Np5 O19 Sr5 [P1]
functional: r2SCAN+U
maximum spin moment within an atomic sphere: 1.72 μ_B

Na$_2$Ni(SeO$_4$)$_2$·2H$_2$O [P$\bar{1}$]
functional: r2SCAN+U
maximum spin moment within an atomic sphere: 1.72 μ_B

Cl4 Co1 F2 K2 [C2/m]
functional: r2SCAN+U
maximum spin moment within an atomic sphere: 1.16 μ_B

Mg3 Sc3 Y1 [P6$_3$/m]
functional: r2SCAN meta-GGA
maximum spin moment within an atomic sphere: 0.41 μ_B

La3 Mn2 N6 [I4/mmm]
functional: r2SCAN meta-GGA
maximum spin moment within an atomic sphere: 2.20 μ_B

Ge1 Mn1 Y1 [P4/nmm]
functional: r2SCAN meta-GGA
maximum spin moment within an atomic sphere: 3.78 μ_B

Co1 Fe1 Nb1 Zn1 [F$\bar{4}$3m]
functional: r2SCAN meta-GGA
maximum spin moment within an atomic sphere: 2.20 μ_B

gamma-NaFeO$_2$
functional: r2SCAN+U
maximum spin moment within an atomic sphere: 3.70 μ_B
average spin splitting in the highest 1 eV of occupied states: 0.026 eV
mean spin splitting ⟨ΔE$_s$⟩ of the empty bands (lowest 1 eV): 0.010 eV
energy of the most stable non-altermagnetic spin configuration with respect to the most stable altermagnetic one: 65 meV per magnetic atom
expt.: NaFeO2 (β, Pna21): ordered moment 4.2 μB (for Fe, 290 K)

Cs3RbRu2O8 [P-3m1]
functional: r2SCAN meta-GGA
maximum spin moment within an atomic sphere: 0.79 μ_B

Co5 Fe1 Sc6 [Immm]
functional: r2SCAN meta-GGA
maximum spin moment within an atomic sphere: 2.28 μ_B

Fe3B7O13I [F-43c]
functional: r2SCAN+U
maximum spin moment within an atomic sphere: 3.45 μ_B
average spin splitting in the highest 1 eV of occupied states: 0.011 eV
mean spin splitting ⟨ΔE$_s$⟩ of the empty bands (lowest 1 eV): 0.009 eV
energy of the most stable non-altermagnetic spin configuration with respect to the most stable altermagnetic one: 5.3 meV per magnetic atom

Co1 Fe1 Ge1 Ti1 [F$\bar{4}$3m]
functional: r2SCAN meta-GGA
maximum spin moment within an atomic sphere: 1.45 μ_B

Mn1 W4 [I4/m]
functional: r2SCAN meta-GGA
maximum spin moment within an atomic sphere: 3.02 μ_B

Ba2 Ir3 O10 [C2/m]
functional: r2SCAN meta-GGA
maximum spin moment within an atomic sphere: 0.83 μ_B

CsK5Ru2O9 [Pnma]
functional: r2SCAN meta-GGA
maximum spin moment within an atomic sphere: 0.88 μ_B
energy of the most stable non-altermagnetic spin configuration with respect to the most stable altermagnetic one: -0.7 meV per magnetic atom

Mn1 Ru5 Si4 [P4/mmm]
functional: r2SCAN meta-GGA
maximum spin moment within an atomic sphere: 3.66 μ_B